DFT results

| Compound | Symmetry | System | Theory | Result |
|---|---|---|---|---|
| Hf3ZrCN3 | R3m | - | PBEsol | a-axis length 3.213 Å; c-axis length 31.44 Å |
| (100) NiAg2Cu3 surface | C2/m | 15.9 Å thin film | PBEsol | calculated band-gap energy 0.00 eV |